First-principles data

AmI3 in P6_3/m, #176 / GGA-PBEsol / formation energy from the elements: -1.40 eV atom⁻¹
BaAg2Bi4 in Cmmm, #65 / r2SCAN+D3(BJ) / formation energy from the elements: -0.17 eV atom⁻¹
Hf2TaV3C4 in P-3m1, #164 / GGA-PBEsol / formation energy from the elements: -0.46 eV atom⁻¹
CsRbAgBi in Ama2 / SCAN / formation energy from the elements: -0.39 eV atom⁻¹